Calculated properties

Task: estimate the HSE06 on r2SCAN geometries result for an O atom (bonded to 1 In, 1 Ga and 1 Zn; 3.51 Å from the defect) at an O vacancy (charge 0; the missing O was bonded to 1 In, 1 Ga and 1 Zn; nearest metals In at 1.6 Å, Ga at 1.6 Å, Zn at 2.7 Å, Zn at 3.1 Å and Ga at 3.4 Å) in amorphous form of InGaZnO4 (remark: such values missed their lab check; a learned potential made the glass).
Answer: nuclear quadrupole coupling constant C_Q of ¹⁷O 5.72 MHz